Calculated properties

formula	space group	theory	bulk modulus [GPa]	lab value
monoclinic Re$_{7}$Fe$_{3}$	P2$_{1}$, monoclinic	r2SCAN meta-GGA	299	-
Cs2Gd6N2Te7	C2/m	r2SCAN+rVV10	35	-
orthorhombic Co$_{47}$Ga$_{16}$Sb	Fmm2, orthorhombic	r2SCAN meta-GGA	178	-
hexagonal Ca$_{2}$Co$_{2}$Cl	P6$_{3}$/mmc, hexagonal	r2SCAN meta-GGA	54	-
trigonal Mg$_{5}$O$_{4}$(OH)$_{2}$	P-3m1, trigonal	r2SCAN+rVV10	102	-
tetragonal MgHgCd$_{2}$S$_{4}$	I-42m, tetragonal	r2SCAN+rVV10	62	-
Sc4ZrO	C2/c	r2SCAN+rVV10	87	-
monoclinic Tl$_{2}$Sc$_{3}$Te$_{6}$	C2/m, monoclinic	r2SCAN meta-GGA	29	-
monoclinic Mg$_{4}$FeO$_{5}$	C2/m, monoclinic	r2SCAN+U	159	Mg0.8Fe0.2O (alloy, rock-salt, Fm-3m): bulk modulus = 158 GPa (300 K, isothermal, second-order Birch-Murnaghan fit, X-ray diffraction)
tetragonal LiZn$_{2}$AlSe$_{4}$	I-42m, tetragonal	r2SCAN meta-GGA	53	-
monoclinic Cd$_{2}$Sn$_{2}$Sb$_{3}$As	C2, monoclinic	r2SCAN+rVV10	48	-
orthorhombic Ca$_{5}$Al$_{2}$Si$_{2}$N$_{8}$	Pbcn, orthorhombic	r2SCAN meta-GGA	137	-
hexagonal GdHg$_{3}$	P6$_{3}$/mmc, hexagonal	r2SCAN meta-GGA	67	-
SbAsTeSe2	R3m	r2SCAN+rVV10	37	-
rhombohedral potassium bismuth disulfide	R-3m, rhombohedral	r2SCAN meta-GGA	43	-
BaLu2Se4	Pnma	r2SCAN+rVV10	60	-
beta-CsBiS2	P21/c	r2SCAN meta-GGA	18	-
tetragonal Sm$_{5}$Ir$_{3}$	P4/ncc, tetragonal	r2SCAN meta-GGA	81	-
Fe6Ga2C	P4/mmm	r2SCAN meta-GGA	156	-
trigonal CsNb$_{6}$Te$_{8}$	P-3, trigonal	r2SCAN+rVV10	71	-
rhombohedral ordered Hf$_{0.375}$Zr$_{0.625}$N	R-3m, rhombohedral	r2SCAN meta-GGA	268	-
YHfSn	I4/mmm	GGA-PBEsol	79	-
Pr2Zn2I	P63/mmc	r2SCAN+rVV10	44	-
rhombohedral ordered Ta$_{0.5}$Nb$_{0.5}$C	R-3m, rhombohedral	r2SCAN+rVV10	330	-
orthorhombic Ti$_{3}$CuO	Cmcm, orthorhombic	r2SCAN+rVV10	177	-
triclinic Ba$_{4}$Sn$_{11}$IrO$_{16}$	P1, triclinic	r2SCAN meta-GGA	41	-
cubic Co$_{16}$ZnSi$_{15}$	Fm-3m, cubic	r2SCAN meta-GGA	235	-
rhombohedral chromic chloride	-	r2SCAN+U+rVV10	24	-
tetragonal Ta$_{4}$MoFe	P4/mmm, tetragonal	r2SCAN meta-GGA	219	-
monoclinic Ag$_{13}$Zn$_{2}$	C2/m, monoclinic	r2SCAN+rVV10	114	-
orthorhombic Na$_{2}$CdF$_{4}$	Pbam, orthorhombic	r2SCAN+rVV10	55	-
monoclinic Y$_{5}$Ir$_{2}$	C2/c, monoclinic	r2SCAN meta-GGA	71	-